{"compound": "orthorhombic VO2Cl (401) surface", "space_group": "Pnma, No. 62", "method": "r2SCAN+rVV10", "surface energy [J/m²]": 0.18}